DFT results

single Mo adatom on Ti-substituted Ru(0001) (Ti in 1/4 of the top layer); RPBE (remark: the same calculation in r2SCAN+rVV10 missed its lab check on metal adatoms; the added element's arrangement is assumed); E_ad, free-atom reference (negative for exothermic adsorption): -5.254 eV
single Co adatom on Ni-substituted Mo(110) (Ni in 1/4 of the top layer); r2SCAN+rVV10 (remark: this method missed its lab check on metal adatoms; the program warned about an electronic state; the added element's arrangement is assumed); E_ad, free-atom reference (negative for exothermic adsorption): -4.407 eV
adsorbed Co monomer on compressively strained Ta(110) (1.5%, biaxial); DFT-PBEsol (remark: the same calculation in r2SCAN+rVV10 missed its lab check on metal adatoms; functionals disagree on its spin); E_ad, free-atom reference (negative for exothermic adsorption): -5.589 eV
a single W adatom on W(110) with Pt in a quarter of its top layer; r2SCAN+rVV10 (remark: this method missed its lab check on metal adatoms; the added element's arrangement is assumed); E_ad, free-atom reference (negative for exothermic adsorption): -6.972 eV